* Rh2Zn2Al7 (C2/m): r2SCAN enthalpy of formation -0.5 eV/atom
* LiCa2CuN2 (P42/mnm): r2SCAN enthalpy of formation -0.8 eV/atom
* Pb8O13As2 (No. 12): r2SCAN enthalpy of formation -1.4 eV/atom
* Al3Pd4Y2 (No. 64): r2SCAN enthalpy of formation -0.9 eV/atom
* Bi3La8Sb3 (No. 5): r2SCAN+rVV10 enthalpy of formation -1.2 eV/atom
* ScMgTlTe3 (No. 11): r2SCAN+rVV10 enthalpy of formation -1.0 eV/atom
* Ag8Ba2S7 (No. 31): r2SCAN enthalpy of formation -0.7 eV/atom
* CsK2O (P-1): r2SCAN+rVV10 enthalpy of formation -0.9 eV/atom
* MoAg2TlCl8 (No. 2): r2SCAN+U+rVV10 enthalpy of formation -0.9 eV/atom
* C4H8O8V (No. 41): r2SCAN+U+rVV10 enthalpy of formation -1.1 eV/atom
* In3AgLa12 (No. 123): r2SCAN enthalpy of formation -0.3 eV/atom
* C26H36N2O2 (No. 2): r2SCAN+rVV10 enthalpy of formation -0.2 eV/atom
* Al3Dy (No. 166): r2SCAN enthalpy of formation -0.5 eV/atom
* C6H8AuCl5N4 (No. 15): r2SCAN+rVV10 enthalpy of formation -0.2 eV/atom
* KTi(SO4)2·H2O (P21/m): r2SCAN+U enthalpy of formation -1.9 eV/atom
* Rh2B (No. 62): r2SCAN enthalpy of formation -0.2 eV/atom
* TiLaGe3 (No. 194): r2SCAN enthalpy of formation -0.8 eV/atom
* TlAl(BO3)2 (R-3): r2SCAN enthalpy of formation -2.3 eV/atom
* C12H16CoN2O6 (C2/c): r2SCAN+rVV10 enthalpy of formation -0.4 eV/atom
* VNICl3 (No. 2): r2SCAN+U+rVV10 enthalpy of formation -0.6 eV/atom
* Ni2CeAs2 (No. 139): r2SCAN enthalpy of formation -0.9 eV/atom
* parabrandtite (Ca2Mn(AsO4)2·2H2O): r2SCAN+U enthalpy of formation -2.0 eV/atom
* Pd6Ba2AsP (No. 166): r2SCAN enthalpy of formation -0.8 eV/atom
* AlNi2Ba2 (No. 15): r2SCAN enthalpy of formation -0.1 eV/atom
* Ag6W3O20Te4 (No. 15): r2SCAN enthalpy of formation -1.3 eV/atom
* AcCsO2 (No. 194): r2SCAN enthalpy of formation -2.7 eV/atom
* CrTl4I6 (No. 128): r2SCAN+U+rVV10 enthalpy of formation -0.7 eV/atom
* Ru2LiNa3O6 (No. 12): r2SCAN enthalpy of formation -1.6 eV/atom
* Nb2Mg2AgO8 (No. 2): r2SCAN enthalpy of formation -2.5 eV/atom
* AgLaFr2Br6 (No. 225): r2SCAN+rVV10 enthalpy of formation -1.8 eV/atom
* CuHf5Sb3 (No. 193): r2SCAN enthalpy of formation -0.5 eV/atom
* In2NaKCl8 (No. 82): r2SCAN+rVV10 enthalpy of formation -1.7 eV/atom